First-principles data

Within TASK on r²SCAN+rVV10 geometries, a wurtzite-type Al₀.₆₇Sc₀.₃₃N(0001) capacitor with Ti-terminated TiN(111) electrodes at zero bias (8 cation planes thick, ordered alloy with zigzag chains of the rarer cation, rock-salt TiN strained to fit the film, single domain, with Al in place of the metal of the electrode's first plane at its top interface, polarized toward the top interface) (remark: not checked against measurements; the electrode is strained by up to 5.6%) is found to have a top-interface electron barrier change from the unmodified interface of -0.02 eV.